{"formula": "K2HTiF7", "sg": "P21/m, No. 11", "case": "bismuth replacing titanium (BiTi), 1 in 4", "xc": "DFT-LDA", "remark": "doubtful: it includes the strain energy of another functional's geometry", "substitution energy [eV]": 8.7}